Calculated properties

PBE predicts that Cd₇S₂Se₅ (space group #166) has a volumetric mass density of 6.456 g cm⁻³, an average nearest-neighbour interatomic distance of 2.827 Å, a lattice parameter along the a axis of 4.012 Å, a cell parameter along the c axis of 68.97 Å and a mean bond length between the Cd site and its 6 nearest neighbours of 2.840 Å.
PBEsol gives AgCuRu (space group #156) a volumetric mass density of 10.90 g cm⁻³, an average nearest-neighbour interatomic distance of 2.615 Å, a lattice parameter along the a axis of 2.680 Å, a cell parameter along the c axis of 6.673 Å and a mean bond length between the Ru site and its 12 nearest neighbours of 2.697 Å.
r2SCAN+rVV10 gives MgGe2TiO5 (space group P3m1) a volumetric mass density of 3.901 g cm⁻³, an average nearest-neighbour interatomic distance of 1.954 Å, a lattice parameter along the a axis of 3.074 Å and a mean bond length between the Ti site and its 6 nearest neighbours of 1.997 Å.
PBEsol gives CoMg₅O₆ (space group #156) a volumetric mass density of 3.262 g cm⁻³, an average nearest-neighbour interatomic distance of 1.966 Å, a lattice parameter along the a axis of 3.279 Å, a cell parameter along the c axis of 15.11 Å and a mean bond length between the Mg site and its 4 nearest neighbours of 1.973 Å.
PBEsol gives AsTe₂I (space group #51) a volumetric mass density of 6.099 g cm⁻³, an average nearest-neighbour interatomic distance of 2.818 Å, a lattice parameter along the a axis of 11.20 Å, a lattice parameter b of 4.001 Å, a cell parameter along the c axis of 5.554 Å and a mean bond length between the As site and its 4 nearest neighbours of 2.900 Å.
PBEsol gives CsCrS₂ (space group #166) a volumetric mass density of 4.706 g cm⁻³, an average nearest-neighbour interatomic distance of 2.658 Å, a lattice parameter along the a axis of 3.674 Å, a cell parameter along the c axis of 22.55 Å and a mean bond length between the Cs site and its 6 nearest neighbours of 3.327 Å.
PBE gives RuSi (space group P63/mmc) (at 4.5 GPa) a volumetric mass density of 7.639 g cm⁻³, an average nearest-neighbour interatomic distance of 2.418 Å and a smallest separation between any ruthenium atom and another atom of 2.418 Å. In experiments on RuSi (cubic) at ambient pressure, the density is 8.246 g/cm³.
PBE+D3(BJ) predicts that NbSn₃Te₈ (space group #187) has a volumetric mass density of 7.030 g cm⁻³, an average nearest-neighbour interatomic distance of 2.973 Å, a lattice parameter along the a axis of 3.954 Å, a cell parameter along the c axis of 25.65 Å and a mean bond length between the Te site and its 3 nearest neighbours of 2.986 Å.
PBE predicts that Ag₂ClF (space group #123) has a volumetric mass density of 5.937 g cm⁻³, an average nearest-neighbour interatomic distance of 2.563 Å, a lattice parameter along the a axis of 3.840 Å, a cell parameter along the c axis of 5.126 Å and a mean bond length between the Ag site and its 6 nearest neighbours of 2.664 Å.
PBEsol predicts that ZrCo4Al8 (space group I4/mmm) has a volumetric mass density of 5.115 g cm⁻³, an average nearest-neighbour interatomic distance of 2.510 Å, a lattice parameter along the a axis of 8.377 Å, a cell parameter along the c axis of 5.022 Å and a mean bond length between the Zr site and its 20 nearest neighbours of 3.094 Å.
r2SCAN predicts that InGa₃N₃As (space group #38) has a volumetric mass density of 6.144 g cm⁻³, an average nearest-neighbour interatomic distance of 2.030 Å, a lattice parameter along the a axis of 3.448 Å, a lattice parameter b of 7.017 Å, a cell parameter along the c axis of 9.852 Å and a mean bond length between the N site and its 4 nearest neighbours of 2.070 Å.
PBEsol gives Nb₄TaC₂N₃ (space group #187) a volumetric mass density of 9.431 g cm⁻³, an average nearest-neighbour interatomic distance of 2.211 Å, a lattice parameter along the a axis of 2.971 Å, a cell parameter along the c axis of 14.25 Å and a mean bond length between the Ta site and its 6 nearest neighbours of 2.253 Å.
PBE gives zinc-blende GaP (space group F-43m) (-1% biaxial strain in the (001) plane) a volumetric mass density of 4.060 g cm⁻³, an average nearest-neighbour interatomic distance of 2.374 Å, a shortest P nearest-neighbour distance of 2.374 Å, a longest P–neighbour distance in the first coordination sphere of 2.374 Å and an out-of-plane strain normal to (001) of 0.834 %. When unstrained GaP (F-43m) is measured, the density is 4.14 g/cm³.
PBE gives Au₂S₃ (space group #43) a volumetric mass density of 7.550 g cm⁻³, an average nearest-neighbour interatomic distance of 2.371 Å, a lattice parameter along the a axis of 11.71 Å, a lattice parameter b of 14.42 Å, a cell parameter along the c axis of 5.108 Å and an average distance from the S site to its first coordination shell of 2.402 Å. Experimentally, Au2S3 (amorphous) has a density of 8.75 g/cm³.
PBE gives AgCo₂Ni (space group #139) a volumetric mass density of 9.355 g cm⁻³, an average nearest-neighbour interatomic distance of 2.565 Å, a lattice parameter along the a axis of 3.628 Å, a cell parameter along the c axis of 7.673 Å and a mean bond length between the Ag site and its 12 nearest neighbours of 2.615 Å.
rev-vdW-DF2 gives scacchite (MnCl₂) (space group #166) (remark: not the ground state) a volumetric mass density of 3.106 g cm⁻³, an average nearest-neighbour interatomic distance of 2.530 Å, a lattice parameter along the a axis of 3.661 Å, a cell parameter along the c axis of 17.39 Å and a mean bond length between the Mn site and its 6 nearest neighbours of 2.530 Å. Measurements on it find a density of 2.98 g/cm³ (given as specific gravity) and a = 3.686 Å (CdCl2 type).